Simulation summary

monoclinic Zn4SbPN6 (space group No. 8)
functional: r2SCAN
hole mass (harmonic mean over directions): 0.865 m_e